Calculated properties

Formula, Space group, Functional, Result
trigonal LaMgPt2Sc2, P-3m1, r2SCAN, worst-axis ρ0λ 18.5 ×10⁻¹⁶ Ω m²
tetragonal N2SnSr, I-42d, r2SCAN shifted to the HSE06 gap, refractive index in the long-wavelength limit 2.35; high-frequency dielectric constant 5.54; refractive index at 589 nm 2.54; optical birefringence (λ → ∞) 0.098; refractive-index anisotropy at 589 nm 0.028; absorption threshold for vertical transitions at α = 1 μm⁻¹ 2.23 eV
tetragonal GaNb2Ru5Si2, P4/mbm, r2SCAN, mean Bader charge on niobium atoms 1.30 e; mean Bader charge on ruthenium atoms -0.98 e; mean Bader charge on gallium atoms 0.44 e; mean Bader charge on silicon atoms 0.93 e
monoclinic Rh6TaZr5, C2/m, r2SCAN, theoretical band gap with SOC 0.00 eV
wurtzite InSb, -, r2SCAN+rVV10, 11 component of the elastic stiffness tensor in Voigt notation 78.2 GPa; 12 component of the elastic stiffness tensor in Voigt notation 33.5 GPa; 13 component of the elastic stiffness tensor in Voigt notation 24.0 GPa; 33 component of the elastic stiffness tensor in Voigt notation 92.1 GPa; 44 component of the elastic stiffness tensor in Voigt notation 17.9 GPa
monoclinic BiO6Sr2Y, P2_1/c, r2SCAN, band-gap shift per unit pressure 48.0 meV/GPa; theoretical band-gap deformation potential dE_g/d ln V -6.24 eV; theoretical volume deformation potential of the minimum direct band gap -6.88 eV; inverse volume compressibility 130 GPa
monoclinic CsEuPSe4, P2_1/m, r2SCAN+rVV10, volume per atom 30.7 Å³ per atom
triclinic Fr2CuCr4O14·2H2O, P-1, r2SCAN+U, VB1–VB2 splitting in the spin channel of the VBM 0.61 eV; energy separation between the spin-up and spin-down valence-band maxima 0.28 eV
tetragonal As2NiZr, P4/nmm, r2SCAN, width of the energy range where the principal components of Re ε differ in sign 0.00 eV; avg. Im ε_inter for λ from 800 to 2500 nm 47
Sr2RhPaO6, Fm-3m, r2SCAN with spin–orbit coupling, hole-band spin splitting 0.00 meV; VB spin-splitting coefficient α 0.00 eV Å; conduction band spin-splitting energy 0.00 meV; CB spin-splitting coefficient α 0.00 eV Å
orthorhombic Ba2Sr3Zn2, Cmmm, r2SCAN, average atomic basin volume of barium from Bader analysis 43.8 Å^3; average atomic basin volume of strontium from Bader analysis 38.7 Å^3; average atomic basin volume of zinc from Bader analysis 47.9 Å^3
HfZrNi4Al2, P-6m2, r2SCAN, optical absorption per unit volume of a small spherical particle in water between 400 and 700 nm 13 μm²/μm³; optical absorption per unit volume of a small spherical particle in water between 700 and 1350 nm 7.6 μm²/μm³
orthorhombic Cu3GaY2, Imm2, r2SCAN, worst-axis ρ0λ 15.0 ×10⁻¹⁶ Ω m²
tetragonal AuGaTe2, I-42d, r2SCAN+rVV10, bulk elastic modulus 57 GPa
Ba3Zr2O6, I4/mmm, r2SCAN, optical absorption per unit volume of a small spherical particle in water between 400 and 700 nm 5.2 μm²/μm³; optical absorption per unit volume of a small spherical particle in water between 700 and 1350 nm 11 μm²/μm³
orthorhombic Ga3MgSc, Cmcm, r2SCAN, unscreened plasma frequency 4.23 eV; RMS Fermi velocity 7.07 ×10⁵ m/s; ρλ 20.9 ×10⁻¹⁶ Ω m²; smallest intraband plasma frequency 2.08 eV; largest principal plasma frequency 6.04 eV; figure of merit ρλ along the optimal transport axis 10.5 ×10⁻¹⁶ Ω m²
tetragonal AgK5O2Te, P4/mmm, r2SCAN+rVV10, modulus of elasticity in shear 11.7 GPa; modulus of elasticity 30.6 GPa; Poisson ratio 0.30; crystallographic density Dx 2.92 g/cm3; inverse volume compressibility 25.7 GPa; universal anisotropy index A^U 0.85
monoclinic Cu2Rh, Cm, r2SCAN, orbital-resolved DOS at EF for Rh 4d (eV⁻¹ per Rh atom) 0.98; orbital-resolved DOS at EF for Cu 3d (eV⁻¹ per Cu atom) 0.17
triclinic CsHg2I8Ti, P-1, r2SCAN+U+rVV10, heat of formation -0.75 eV/atom
orthorhombic CoFeIrRh, Pmmm, r2SCAN, worst-axis ρ0λ 16.0 ×10⁻¹⁶ Ω m²
orthorhombic Al2Pt3Sr3, Pnma, r2SCAN, N(EF) 0.30 per eV per atom
monoclinic F7NbSn, P2_1/m, r2SCAN+rVV10, effective mass of electrons 7.30 m0
Ba2N2F, C2/c, r2SCAN, modulus of elasticity in shear 20.7 GPa; modulus of elasticity 53.6 GPa; Poisson ratio 0.29; crystallographic density Dx 5.39 g/cm3; inverse volume compressibility 42.0 GPa; universal anisotropy index A^U 0.33
tetragonal Ru3Sc2Ti, P4/mmm, r2SCAN, perceptual lightness L* 76; CIE a* -1; yellowness (b*) 1; CIELAB chroma C* 1